Calculated properties

a-InGaZnO4, O atom (bonded to 2 In, 1 Ga and 1 Zn; 3.44 Å from the defect) at interstitial H (charge +1; as a hydroxyl; nearest metals Ga at 2.3 Å, Zn at 2.6 Å, In at 2.8 Å, In at 2.9 Å and In at 3.0 Å)
functional: r2SCAN
remark: such values missed their lab check; a learned potential made the glass; includes a lasting rearrangement of the glass; the sign means little, as η is near 1
¹⁷O quadrupole coupling C_Q (eQV_zz/h): 3.14 MHz
asymmetry parameter of the nuclear quadrupole interaction: 0.91

amorphous indium zinc oxide with an atomic In:Zn ratio of 1:2, O atom (of a hydroxyl; neighbours Zn at 1.99 Å (which has 4 O), Zn at 2.04 Å (4 O), Zn at 2.06 Å (4 O); H at 0.969 Å; 0.97 Å from the defect) at interstitial H (charge -1; as a hydroxyl; nearest metals Zn at 2.5 Å, Zn at 2.5 Å, In at 2.5 Å, Zn at 2.6 Å and Zn at 2.8 Å)
functional: LAK on r2SCAN geometries
remark: such values missed their lab check; a learned potential made the glass; metals trap two of the electrons, and in HSE06 such forms are almost never as stable as charge +1
¹⁷O quadrupole coupling C_Q (eQV_zz/h): -6.74 MHz
asymmetry parameter of the nuclear quadrupole interaction: 0.55

a-In–Ga–Zn–O with cation ratio In:Ga:Zn = 2:1:3, O atom (bonded to 1 Ga and 3 Zn at 1.86 to 2.08 Å), defect-free, quenched sample 1
functional: LAK on r2SCAN geometries
remark: such values missed their lab check; a learned potential made the glass
¹⁷O quadrupole coupling C_Q (eQV_zz/h): 2.48 MHz

a-In–Ga–Zn–O with cation ratio In:Ga:Zn = 1:3:2, O atom (bonded to 2 In and 1 Ga; 3.71 Å from the defect) at an O vacancy holding one H (charge +1; as H on metal; the missing O was bonded to 2 Ga and 1 Zn; nearest metals Ga at 1.9 Å, Zn at 1.9 Å, Ga at 2.4 Å, Ga at 3.7 Å and Zn at 3.9 Å)
functional: LAK on r2SCAN geometries
remark: such values missed their lab check; a learned potential made the glass
¹⁷O quadrupole coupling C_Q (eQV_zz/h): -3.68 MHz

amorphous indium gallium oxide with an atomic In:Ga ratio of 1:2, O atom (bonded to 1 In and 2 Ga; 2.83 Å from the defect) at an O vacancy holding two H (charge 0; as two H on metals; the missing O was bonded to 1 In and 2 Ga; nearest metals Ga at 1.9 Å, In at 2.4 Å, In at 3.1 Å, Ga at 3.3 Å and Ga at 3.4 Å)
functional: HSE06 on r2SCAN geometries
remark: such values missed their lab check; a learned potential made the glass; includes a lasting rearrangement of the glass
¹⁷O quadrupole coupling C_Q (eQV_zz/h): 6.31 MHz

amorphous indium gallium oxide with an atomic In:Ga ratio of 1:5, O atom (bonded to 1 In and 2 Ga; to 1 In and 3 Ga without the defect; 3.63 Å from the defect) at interstitial H (charge -1; as a hydroxyl; nearest metals Ga at 2.5 Å, In at 2.5 Å, Ga at 2.5 Å, Ga at 2.8 Å and In at 2.9 Å)
functional: r2SCAN
remark: such values missed their lab check; a learned potential made the glass; metals trap two of the electrons, and in HSE06 such forms are almost never as stable as charge +1
¹⁷O quadrupole coupling C_Q (eQV_zz/h): -4.05 MHz
asymmetry parameter of the nuclear quadrupole interaction: 0.55

amorphous indium gallium oxide with an atomic In:Ga ratio of 1:1, O atom (bonded to 4 In at 2.14 to 2.27 Å), defect-free, quenched sample 3
functional: r2SCAN with semicore states
remark: such values missed their lab check; a learned potential made the glass
¹⁷O quadrupole coupling C_Q (eQV_zz/h): 2.02 MHz

amorphous In-Ga-Zn oxide (In:Ga:Zn = 1:2:1), O atom (neighbours Ga at 1.87 Å (which has 4 O), In at 2.05 Å (4 O), In at 2.22 Å (6 O); 2.31 Å from the defect) at an O vacancy holding one H (charge +1; as H on metal; the missing O was bonded to 3 In and 1 Ga; nearest metals In at 1.9 Å, In at 2.5 Å, In at 2.6 Å, Ga at 2.7 Å and Zn at 3.0 Å)
functional: HSE06 on r2SCAN geometries
remark: such values missed their lab check; a learned potential made the glass; includes a lasting rearrangement of the glass
¹⁷O quadrupole coupling C_Q (eQV_zz/h): 6.80 MHz
asymmetry parameter of the nuclear quadrupole interaction: 0.29

a-In–Ga–Zn–O with cation ratio In:Ga:Zn = 5:1:3, O atom (bonded to 4 In; 3.95 Å from the defect) at interstitial H (charge -1; as a hydroxyl; nearest metals Zn at 2.6 Å, In at 2.6 Å, Zn at 3.0 Å, In at 3.0 Å and In at 3.2 Å)
functional: LAK on r2SCAN geometries
remark: such values missed their lab check; a learned potential made the glass; it may ionize in a larger cell; metals trap two of the electrons, and in HSE06 such forms are almost never as stable as charge +1; includes a lasting rearrangement of the glass
¹⁷O quadrupole coupling C_Q (eQV_zz/h): 2.98 MHz

amorphous Ga2O3, O atom (bonded to 3 Ga at 1.87 to 1.95 Å) (the 2nd highest in coupling of 3 such), defect-free, quenched sample 1
functional: r2SCAN with semicore states
remark: such values missed their lab check; a learned potential made the glass
¹⁷O quadrupole coupling C_Q (eQV_zz/h): 6.28 MHz

a-In–Ga–Zn–O with cation ratio In:Ga:Zn = 2:1:1, O atom (bonded to 2 In and 2 Zn at 1.94 to 2.12 Å), defect-free, quenched sample 4
functional: HSE06 on r2SCAN geometries
remark: such values missed their lab check; a learned potential made the glass
¹⁷O quadrupole coupling C_Q (eQV_zz/h): -2.90 MHz

a-In–Ga–Zn–O with cation ratio In:Ga:Zn = 5:1:6, O atom (bonded to 1 In and 2 Zn at 1.97 to 2.09 Å), defect-free, quenched sample 3
functional: r2SCAN with semicore states
remark: such values missed their lab check; a learned potential made the glass; the sign means little, as η is near 1
¹⁷O quadrupole coupling C_Q (eQV_zz/h): 2.52 MHz

a-In–Ga–Zn–O with cation ratio In:Ga:Zn = 1:4:1, O atom (bonded to 1 In and 2 Ga; 2.82 Å from the defect) at interstitial H (charge -1; as H on metal; nearest metals Ga at 1.6 Å, Zn at 2.5 Å, Ga at 2.7 Å, In at 2.9 Å and In at 3.3 Å)
functional: HSE06 on r2SCAN geometries
remark: such values missed their lab check; a learned potential made the glass; usually not the lowest form at this charge
¹⁷O quadrupole coupling C_Q (eQV_zz/h): 5.59 MHz

a-In–Ga–Zn–O with cation ratio In:Ga:Zn = 2:2:1, O atom (bonded to 1 In, 1 Ga and 1 Zn at 1.88 to 2.04 Å), defect-free, quenched sample 6
functional: LAK on r2SCAN geometries
remark: such values missed their lab check; a learned potential made the glass
¹⁷O quadrupole coupling C_Q (eQV_zz/h): 4.91 MHz

a-In2O3, O atom (bonded to 4 In; 3.06 Å from the defect) (the lower in coupling of 2 such) at an O vacancy holding two H (charge 0; as two H on metals; the missing O was bonded to 4 In; nearest metals In at 2.1 Å, In at 2.4 Å, In at 2.7 Å, In at 2.8 Å and In at 3.5 Å)
functional: LAK on r2SCAN geometries
remark: such values missed their lab check; a learned potential made the glass; includes a lasting rearrangement of the glass; the sign means little, as η is near 1
¹⁷O quadrupole coupling C_Q (eQV_zz/h): 1.39 MHz

amorphous gallium zinc oxide with an atomic Ga:Zn ratio of 1:5, O atom (bonded to 1 Ga and 3 Zn at 1.86 to 2.14 Å), defect-free, quenched sample 2
functional: LAK on r2SCAN geometries
remark: such values missed their lab check; a learned potential made the glass; the sign means little, as η is near 1
¹⁷O quadrupole coupling C_Q (eQV_zz/h): -2.72 MHz

amorphous In-Ga-Zn oxide (In:Ga:Zn = 4:1:1), O atom (bonded to 2 In and 1 Ga at 1.90 to 2.13 Å), defect-free, quenched sample 1
functional: r2SCAN
remark: such values missed their lab check; a learned potential made the glass
¹⁷O quadrupole coupling C_Q (eQV_zz/h): 4.73 MHz
asymmetry parameter of the nuclear quadrupole interaction: 0.20

amorphous Ga-Zn oxide (Ga:Zn = 2:1), O atom (bonded to 2 Ga and 1 Zn; 2.89 Å from the defect) at an O vacancy (charge 0; the missing O was bonded to 3 Ga; nearest metals Ga at 1.4 Å, Ga at 1.6 Å, Ga at 2.3 Å, Ga at 3.4 Å and Zn at 3.4 Å)
functional: LAK on r2SCAN geometries
remark: such values missed their lab check; a learned potential made the glass
¹⁷O quadrupole coupling C_Q (eQV_zz/h): 5.21 MHz

amorphous indium gallium oxide with an atomic In:Ga ratio of 3:1, O atom (bonded to 3 In and 1 Ga; to 2 In and 1 Ga without the defect; 3.46 Å from the defect) at interstitial H (charge -1; as H on metal; nearest metals In at 1.8 Å, In at 2.0 Å, Ga at 3.3 Å, Ga at 3.4 Å and Ga at 3.5 Å)
functional: LAK on r2SCAN geometries
remark: such values missed their lab check; a learned potential made the glass; usually not the lowest form at this charge; includes a lasting rearrangement of the glass
¹⁷O quadrupole coupling C_Q (eQV_zz/h): 2.17 MHz

a-In–Ga–Zn–O with cation ratio In:Ga:Zn = 1:3:6, O atom (bonded to 1 Ga and 2 Zn at 1.79 to 1.97 Å) (the higher in coupling of 2 such), defect-free, quenched sample 2
functional: LAK on r2SCAN geometries
remark: such values missed their lab check; a learned potential made the glass
¹⁷O quadrupole coupling C_Q (eQV_zz/h): 4.38 MHz

amorphous indium zinc oxide with an atomic In:Zn ratio of 1:3, O atom (bonded to 2 In and 1 Zn; to 2 In and 2 Zn without the defect; 2.23 Å from the defect) at an O vacancy (charge +2; the missing O was bonded to 2 In and 2 Zn; nearest metals Zn at 1.8 Å, Zn at 2.4 Å, In at 2.6 Å, Zn at 2.6 Å and In at 2.7 Å)
functional: r2SCAN
remark: such values missed their lab check; a learned potential made the glass
¹⁷O quadrupole coupling C_Q (eQV_zz/h): 4.24 MHz
asymmetry parameter of the nuclear quadrupole interaction: 0.55

a-In–Ga–Zn–O with cation ratio In:Ga:Zn = 1:1:4, O atom (bonded to 2 Ga and 1 Zn at 1.82 to 1.92 Å), defect-free, quenched sample 2
functional: LAK on r2SCAN geometries
remark: such values missed their lab check; a learned potential made the glass
¹⁷O quadrupole coupling C_Q (eQV_zz/h): 4.39 MHz

amorphous In-Zn oxide (In:Zn = 5:1), O atom (bonded to 3 In and 1 Zn; 2.60 Å from the defect) at an O vacancy holding two H (charge 0; as two H on metals; the missing O was bonded to 4 In and 1 Zn; nearest metals Zn at 1.7 Å, In at 2.4 Å, In at 2.6 Å, In at 2.7 Å and In at 2.7 Å)
functional: HSE06 on r2SCAN geometries
remark: such values missed their lab check; a learned potential made the glass
¹⁷O quadrupole coupling C_Q (eQV_zz/h): -2.16 MHz

amorphous gallium zinc oxide with an atomic Ga:Zn ratio of 1:2, O atom (bonded to 1 Ga and 3 Zn; 3.27 Å from the defect) at an O vacancy (charge 0; the missing O was bonded to 4 Zn; nearest metals Zn at 1.5 Å, Zn at 1.5 Å, Zn at 1.8 Å, Ga at 2.9 Å and Zn at 3.0 Å)
functional: r2SCAN
remark: such values missed their lab check; a learned potential made the glass; the sign means little, as η is near 1
¹⁷O quadrupole coupling C_Q (eQV_zz/h): 3.31 MHz
asymmetry parameter of the nuclear quadrupole interaction: 0.93

amorphous In-Ga-Zn oxide (In:Ga:Zn = 3:2:1), O atom (bonded to 2 In, 1 Ga and 1 Zn; to 1 In, 1 Ga and 1 Zn without the defect; 3.35 Å from the defect) at an O vacancy holding one H (charge -1; as H on metal; the missing O was bonded to 2 In, 1 Ga and 1 Zn; nearest metals Ga at 2.1 Å, In at 2.1 Å, Zn at 2.4 Å, In at 2.5 Å and In at 3.6 Å)
functional: r2SCAN
remark: such values missed their lab check; a learned potential made the glass; metals trap two of the electrons, and in HSE06 such forms are almost never as stable as charge +1; includes a lasting rearrangement of the glass
¹⁷O quadrupole coupling C_Q (eQV_zz/h): 3.36 MHz
asymmetry parameter of the nuclear quadrupole interaction: 0.17